DFT results

Compound & Space group & System & Functional & Theoretical energy gap [eV] \\
\hline
NaAg2TlCl6 & R3 & - & RS-DDH & 2.78 \\
ZnCdAl4O8 & C2/m & - & r2SCAN+D3(BJ) & 3.35 \\
C4F12P2 & P-1 & at 1 GPa & DD-PBE0 & 7.18 \\
Na4H2O2BrCl & Pm & -1% uniaxial strain along [010] & r2SCAN+rVV10 & 4.14 \\
Pt2NiCuAl2 & R3m & +2.25% shear strain between [1-100] and [11-20] & r2SCAN+rVV10 & 0.00 \\
MgLa2O4 & Imma & on the lattice of MgY2O4 & r2SCAN meta-GGA & 2.69 \\
BaSr2MgO & P4/mmm & - & DFT-LDA & 0.00 \\
ordered Hg0.25Zn0.75Se0.25Te0.75 & Pmm2 & - & rMGGAC & 1.63 \\
SnCd5Se5Te & P3m1 & - & WC & 0.00 \\
Sr2Cr2OSe2F2 & I4/mmm & at 12 GPa & PBEsol+U & 0.00 \\
ordered Sr0.5Ca0.5AuZn & P-3m1 & - & BEEF-vdW & 0.00 \\
CaAg2S2 & P-3m1 & - & DFT (PBEsol) & 0.77 \\